* Hf5Zn (space group P4/mmm, tetragonal): r²SCAN DOS within ~0.4 eV of EF 1.000 states/eV per atom
* MoIr2CuAl4 (space group P4mm): PET-OMat-S (machine-learned potential) lowest Γ-point phonon frequency excluding acoustic modes (imaginary reported as negative) 76.25 1/cm
* Pb3ZnSTeSe2 (space group Amm2, orthorhombic): MS1 (remark: doubtful: the cell and its end members may not have kept one structure) formation energy referenced to the Amm2 phases of Pb3ZnSTe3 and Pb3ZnSSe3 25.37 meV/atom
* CaSnS2 (space group P4/mmm, tetragonal), on the lattice of CaSnSe2: LDA lowest Γ-point phonon frequency excluding acoustic modes (imaginary reported as negative) -89.62 1/cm
* Co2Zn2Ge (space group P-3m1): PBEsol E_form -0.1 eV/atom
* Ba2CdSeO6 (space group Fm-3m, cubic): MACE-MPA-0+D3(BJ) (machine-learned potential) (remark: without LO-TO splitting) highest optical phonon frequency at Γ 632 1/cm
* Ir3Ga (space group I4/mcm, tetragonal): PBEsol stiffness matrix element C33 441.1 GPa, stiffness matrix element C44 111.9 GPa, ν (Hill average) 0.346, polycrystalline longitudinal sound velocity 4.858 km/s, speed of sound (shear waves, polycrystal) 2.358 km/s, Debye temperature from elastic constants 326.5 K
* CaCd3Al (space group I4mm), at 2 GPa: r²SCAN DOS within ~0.2 eV of EF 0.439 states/eV per atom
* LaGdCo6B4 (space group P6/mmm): MACE-MPA-0 (machine-learned potential) bulk modulus 199 GPa
* TlGa3Al2As6 (space group P3m1, trigonal): HISS calculated smallest direct gap 0.983 eV, hole effective mass (harmonic mean over directions) 0.213 m₀
* CaLa3Cd4Si4 (space group C2/m): PBEsol bulk modulus 64 GPa
* Sn3Pb3Si2 (space group P3m1, trigonal): MS1 volume per atom 33 Å^3/atom
* WCu3 (space group Pmm2), on the lattice of WAl3: BEEF-vdW DOS within ~0.2 eV of EF 0.832 states/eV per atom, mean Fermi speed 2.728 10⁵ m/s
* RhPt (space group R-3m): HSE06 E_form 0.0 eV/atom
* HfTiPtS6 (space group P3m1): r²SCAN+rVV10 CBM effective mass 0.95 m₀
* ZrAl2Ga (space group I4/mmm, tetragonal): PBEsol bulk modulus 110 GPa